tetragonal Na4K2Rb2Se3S in I4mm / ωB97X (remark: doubtful: it includes the strain energy of another functional's geometry) / energy of mixing from RbKNa2Se2 and RbKNa2S2 in the P4mm structure: 4.106 meV/atom